Simulation summary

Formula, Case, Theory, Remark, Work function of the uncoated surface [eV]
bare Al(111), "ordered monolayer of the phosphonic acid C4H11O3P (R-PO(OH)2 → RPO3H* + ½ H2, R = butyl), 3.63 molecules per nm², 1 per cell", optB88-vdW on rev-vdW-DF2 geometries, not checked against measurements; noisy by about 0.05 eV, 4.23
clean Ag(111), "ordered monolayer of the phosphonic acid C2H7O3P (R-PO(OH)2 → RPO3H* + ½ H2, R = ethyl), 3.47 molecules per nm², 1 per cell", optB88-vdW on rev-vdW-DF2 geometries, not checked against measurements; noisy by about 0.05 eV, 4.82
bare Ir(111), "ordered monolayer of the amine C6H7N (R-NH2 → RNH2*, R = phenyl), 4.49 molecules per nm², 2 per cell", r2SCAN+rVV10 on rev-vdW-DF2 geometries, not checked against measurements, 5.64
clean Cu(100), "ordered monolayer of the carboxylic acid C7HF5O2 (R-COOH → RCOO* + ½ H2, R = pentafluorophenyl), 3.94 molecules per nm², 2 per cell", optB88-vdW on rev-vdW-DF2 geometries, not checked against measurements; noisy by about 0.05 eV, 4.83
clean Ta(110), "ordered monolayer of the sulfonic acid C6H6O3S (R-SO3H → RSO3* + ½ H2, R = phenyl), 5.21 molecules per nm², 2 per cell", BEEF-vdW on rev-vdW-DF2 geometries, not checked against measurements, 5.01